Computed values

amorphous InGaZnO4 generated with a cooling rate of 3 K/ps, In atom (neighbours O at 2.07, 2.11, 2.13, 2.20, 2.39 and 2.40 Å; nearest metal Zn at 2.84 Å; 5.5 Å from the defect) at an O vacancy with one H 2.8 Å away (charge 0; as H on metal; the missing O was bonded to 1 Ga and 3 Zn; the metals nearest to the vacant site are Zn at 1.9 Å, In at 2.2 Å, Zn at 2.6 Å, Zn at 2.7 Å and Zn at 3.1 Å) / LAK on r²SCAN geometries (remark: a learned potential made the glass; it may ionize in a larger cell; this form is never the stable one in HSE06) / l = 0 component of the spin population in the atom's PAW augmentation sphere 0.002 electrons / p component of the local spin magnetization in the PAW sphere 0.001 electrons / d contribution to the atomic spin moment inside the PAW sphere 0.000 electrons
Ga-Zn-O in the amorphous phase (Ga:Zn at. ratio 1:1), Ga atom (neighbours O at 1.86, 1.88 and 1.92 Å; nearest metal Zn at 2.77 Å; 1.89 Å from the defect) with the most spin in its sphere at an O vacancy holding one H (charge 0; as H on metal; the missing O was bonded to 1 Ga and 2 Zn; nearest metals Zn at 1.6 Å, Ga at 1.9 Å, Zn at 1.9 Å, Ga at 3.3 Å and Ga at 3.4 Å) / r2SCAN (remark: a learned potential made the glass; this form is never the stable one in HSE06) / l = 0 component of the spin population in the atom's PAW augmentation sphere 0.156 electrons / p component of the local spin magnetization in the PAW sphere 0.112 electrons / d contribution to the atomic spin moment inside the PAW sphere 0.004 electrons
Ga-Zn-O in the amorphous phase (Ga:Zn at. ratio 5:1), Ga atom (neighbours O at 1.89, 1.91 and 1.91 Å; nearest metal Zn at 2.97 Å; 2.06 Å from the defect) with the most spin in its sphere at an O vacancy holding one H (charge 0; as H on metal; the missing O was bonded to 3 Ga; nearest metals Ga at 2.0 Å, Ga at 2.0 Å, Ga at 2.1 Å, Ga at 3.2 Å and Ga at 3.4 Å) / r2SCAN (remark: a learned potential made the glass; it may ionize in a larger cell; this form is never the stable one in HSE06) / l = 0 component of the spin population in the atom's PAW augmentation sphere 0.206 electrons / p component of the local spin magnetization in the PAW sphere 0.100 electrons / d contribution to the atomic spin moment inside the PAW sphere 0.001 electrons
amorphous Ga-Zn oxide (Ga:Zn = 2:1), H atom (neighbours Zn at 1.76 Å (which has 3 O), Ga at 1.80 Å (3 O); nearest O at 2.64 and 2.67 Å) at an O vacancy holding one H (charge 0; as H on metal; the missing O was bonded to 2 Ga and 1 Zn; nearest metals Ga at 1.8 Å, Zn at 2.0 Å, Ga at 2.4 Å, Ga at 2.6 Å and Zn at 3.2 Å) / HSE06 on r²SCAN geometries (remark: a learned potential made the glass; it may ionize in a larger cell; this form is never the stable one in HSE06) / l = 0 component of the spin population in the atom's PAW augmentation sphere 0.024 electrons
Ga-Zn-O in the amorphous phase (Ga:Zn at. ratio 1:2), H atom (neighbours Ga at 1.62 Å (which has 3 O), Zn at 1.82 Å (3 O); nearest O at 2.81 and 2.84 Å) at an O vacancy holding one H (charge 0; as H on metal; the missing O was bonded to 1 Ga and 3 Zn; nearest metals Ga at 1.7 Å, Zn at 2.0 Å, Zn at 2.8 Å, Zn at 3.1 Å and Ga at 3.5 Å) / HSE06 on r²SCAN geometries (remark: a learned potential made the glass; the structure isn't a minimum in HSE06; it may ionize in a larger cell; this form is never the stable one in HSE06) / l = 0 component of the spin population in the atom's PAW augmentation sphere 0.001 electrons
amorphous mixed oxide of indium, gallium and zinc in the atomic proportions 2:3:1, Zn atom (neighbours O at 1.87, 1.93 and 1.99 Å; nearest metal Ga at 3.06 Å; 2.1 Å from the defect) at an O vacancy with one H 3.0 Å away (charge 0; as H on metal; the missing O was bonded to 2 Ga and 1 Zn; the metals nearest to the vacant site are Zn at 2.1 Å, In at 2.1 Å, In at 2.5 Å, Ga at 3.2 Å and Ga at 3.6 Å) / r2SCAN (remark: a learned potential made the glass; this form is never the stable one in HSE06) / l = 0 component of the spin population in the atom's PAW augmentation sphere 0.006 electrons / p component of the local spin magnetization in the PAW sphere 0.012 electrons / d contribution to the atomic spin moment inside the PAW sphere 0.012 electrons
Ga2O3 in the amorphous state, O atom (neighbours Ga at 1.85 Å (which has 4 O), Ga at 1.85 Å (4 O), Ga at 1.92 Å (3 O); 3.68 Å from the defect) at an O vacancy holding one H (charge 0; as H on metal; the missing O was bonded to 3 Ga; nearest metals Ga at 1.8 Å, Ga at 2.3 Å, Ga at 2.8 Å, Ga at 3.1 Å and Ga at 3.6 Å) / HSE06 on r²SCAN geometries (remark: a learned potential made the glass; this form is never the stable one in HSE06) / l = 0 component of the spin population in the atom's PAW augmentation sphere 0.019 electrons / p component of the local spin magnetization in the PAW sphere 0.048 electrons